Calculated properties

Crystal	System	Theory	Remark	Result
Zr substituted at the W position in non-crystalline W₆₄B₂₀N₁₆	sample mean, one value per site	PBEsol on r2SCAN geometries	not checked against measurements; a learned potential made the glass; some hops differ from the host atom's; sites were chosen for an easy hop of the host's atom	E_bind to an adjacent W vacancy (> 0 for attraction) 0.71 eV
Ta substituted at the W position in non-crystalline Ni₅₅W₄₅	sample mean, one value per site	PBEsol on r2SCAN geometries	not checked against measurements; a learned potential made the glass; only 1 site gave a value; sites were chosen for an easy hop of the host's atom	E_bind to an adjacent W vacancy (> 0 for attraction) 0.08 eV; E_m into a neighbouring V_W 0.63 eV
Bi substituted at the W position in non-crystalline WSi₂	sample mean, one value per site	PBEsol on r2SCAN geometries	not checked against measurements; a learned potential made the glass; some hops don't start from their lowest state; some hops differ from the host atom's; sites were chosen for an easy hop of the host's atom	E_bind to an adjacent W vacancy (> 0 for attraction) 1.00 eV
Ge substituted at the W position in non-crystalline W₃₆Si₁₄N₅₀	sample mean, one value per site	RPBE on r2SCAN geometries	not checked against measurements; a learned potential made the glass; only 1 site gave a value; sites were chosen for an easy hop of the host's atom	E_bind to an adjacent W vacancy (> 0 for attraction) 0.42 eV
Re substituted at the W position in non-crystalline W₅₀Si₂₀N₃₀	sample mean, one value per site	RPBE on r2SCAN geometries	not checked against measurements; a learned potential made the glass; sites were chosen for an easy hop of the host's atom	E_bind to an adjacent W vacancy (> 0 for attraction) -0.03 eV; E_m into a neighbouring V_W 1.13 eV; activation energy of the vacancy hop relative to that of W itself (difference in barriers minus vacancy binding) 0.02 eV
In substituted at the W position in non-crystalline WSi₂	sample mean, one value per site	RPBE on r2SCAN geometries	not checked against measurements; a learned potential made the glass; some hops differ from the host atom's; only 2 sites gave a value; sites were chosen for an easy hop of the host's atom	E_bind to an adjacent W vacancy (> 0 for attraction) 0.46 eV
V substituted at the W position in non-crystalline W₅₀Si₂₀N₃₀	sample mean, one value per site	PBEsol on r2SCAN geometries	not checked against measurements; a learned potential made the glass; sites were chosen for an easy hop of the host's atom	E_bind to an adjacent W vacancy (> 0 for attraction) 0.02 eV; activation energy of the vacancy hop relative to that of W itself (difference in barriers minus vacancy binding) -0.13 eV
P substituted at the W position in non-crystalline W₂C	sample mean, one value per site	r2SCAN	not checked against measurements; a learned potential made the glass; only 2 sites gave a value; sites were chosen for an easy hop of the host's atom	E_bind to an adjacent W vacancy (> 0 for attraction) -0.75 eV
Mg substituted at the W position in non-crystalline W₃₉Si₂₃N₃₈	sample mean, one value per site	r2SCAN	not checked against measurements; a learned potential made the glass; sites were chosen for an easy hop of the host's atom	E_bind to an adjacent W vacancy (> 0 for attraction) 0.17 eV
Al substituted at the W position in non-crystalline W₆₄B₂₀N₁₆	sample mean, one value per site	PBEsol on r2SCAN geometries	not checked against measurements; a learned potential made the glass; only 2 sites gave a value; sites were chosen for an easy hop of the host's atom	E_bind to an adjacent W vacancy (> 0 for attraction) 0.09 eV